Computed values

AgPdMoO5 in No. 15 | r2SCAN | calculated band gap of the insulating spin channel 1.97 eV
CuCr4O12 in C2 | r2SCAN+U | calculated band gap of the insulating spin channel 2.70 eV
Cs3Ag2MnCl8 in No. 164 | r2SCAN+U+rVV10 | calculated band gap of the insulating spin channel 4.06 eV
Ba3Nb2MoO9 in No. 164 | r2SCAN+U | calculated band gap of the insulating spin channel 1.89 eV